Simulation summary

- K2Cd2OSe2 [C2/m], +1.5% biaxial strain in the (010) plane: PBEsol strain energy 1.791 meV/atom, mean in-plane stress (negative in compression) 0.757 GPa
- AlInSSe2 [Cc]: PET-OMat-S (machine-learned potential) isotropic shear modulus μ (Hill approximation) 14.33 GPa, VRH Young's modulus 35.22 GPa, highest Gamma-point phonon wavenumber of the calculated cell 464.2 cm⁻¹, VRH Poisson's ratio 0.229, aggregate compressional wave velocity V<sub>P</sub> 3.192 km/s, transverse sound velocity v<sub>t</sub> of the polycrystalline aggregate 1.892 km/s
- Mg<sub>6</sub>TiO<sub>8</sub> [Fm-3m, No. 225]: r2SCAN+rVV10 average volume per atom 9.9 Å3/atom
- AgNiIn<sub>2</sub>Bi<sub>2</sub> [F222, No. 22]: PET-OMat-S (machine-learned potential) isotropic shear modulus μ (Hill approximation) 11.48 GPa, VRH Young's modulus 32.43 GPa, VRH Poisson's ratio 0.412, aggregate compressional wave velocity V<sub>P</sub> 2.816 km/s, transverse sound velocity v<sub>t</sub> of the polycrystalline aggregate 1.089 km/s, Debye temperature Θ<sub>D</sub> from the average sound velocity 128.8 K
- PtPd3 [R-3m]: PET-OMat-S (machine-learned potential) (remark: without LO-TO splitting) ω<sub>max</sub>(Γ) 208 cm⁻¹
- Sn<sub>2</sub>ZnO<sub>3</sub> [C2/m, No. 12]: PBEsol (remark: without LO-TO splitting) ω<sub>max</sub>(Γ) 595 cm⁻¹
- NiInBi [P6<sub>3</sub>mc, No. 186]: HSE06 (remark: without LO-TO splitting) ω<sub>max</sub>(Γ) 180 cm⁻¹
- ZrTi2Se6 [R-3]: rVV10 formation enthalpy -1.15 eV atom⁻¹